## rock salt BaTe
r²SCAN results
ΔE (zinc blende − this structure): 330 meV per atom